Simulation summary

CoCrAs2 [Pmn21], (100) surface, 3.5 Å film by r2SCAN+rVV10 → electron work function 5.16 eV
AuCa2Pd(110) slab [Fm-3m, cubic], 5.0 Å thick by HISS+SOC → electron work function 2.63 eV
Al3Ca3IrSi2(10-10) slab [P-62m, hexagonal], 11.8 Å thick by DFT-r2SCAN → electron work function 2.91 eV
Ag2GaS4Sr, thin (100)-oriented layer, thickness: approx. 10 Å, indexing: ordered cell by DFT-r2SCAN → electron work function 6.26 eV